Calculated properties

Formula & Case & Method & Remark & Closest Si(ads)–Ni(surf) contact [Å] & d_min(Si_ads-Si_surf) [Å] & Closest H(ads)–Ni(surf) contact [Å] & max. Si-H bond length (adsorbate) [Å] & r(Si–Si) within the adsorbate [Å] \\
\hline
SiH3SiH2 adsorbed at 5.7 Cl nm⁻² precoverage on the Ni-terminated δ-Ni2Si(100) surface (axes b<a<c) & supercell area of 1.05 nm² & rev-vdW-DF2 & the layer rearranges into a higher form than its reference, and a lower one may exist; an adsorbate has partly split & 2.24 & 2.91 & 1.58 & 1.70 & 2.75 \\